Q: What does strained cells' levels (r2SCAN, without spin-orbit coupling) give for CaIn2N2 in R-3m, No. 166?
A: The hole deformation potential is 3.3 eV.

Task: estimate the Boltzmann equation in r2SCAN result for Cu7S4 in Pnma.
Answer: mean fractional phonon linewidth at room temperature from r²SCAN Boltzmann transport calculations 14.72 %